Simulation summary

With HSE06 + SOC, we obtain for p-type transport in BiAsSe3 in P21/m a Seebeck coefficient S at T = 900 K and doping concentration 1e+18 cm⁻³ of 35 μV K⁻¹, a Seebeck coefficient S at T = 900 K and doping concentration 1e+19 cm⁻³ of 425 μV K⁻¹, a Seebeck coefficient S at T = 900 K and doping concentration 1e+20 cm⁻³ of 301 μV K⁻¹ and a Seebeck coefficient S at T = 900 K and doping concentration 1e+21 cm⁻³ of 125 μV K⁻¹.